DFT results

At the vdW-DF3-opt2 level, HfTiW2O8 in Cm (remark: doubtful: it includes the strain energy of another functional's geometry) shows an enthalpy of mixing ΔH_mix from the C2/m end members HfWO4 and TiWO4 of 10.69 meV atom⁻¹.